First-principles data

Task: estimate the r2SCAN+rVV10 result for Fm-3m Ag(100) on Fm-3m SrS(100) (remark: this method failed a lab check: work of separation).
Answer: interface separation energy 0.757 J/m²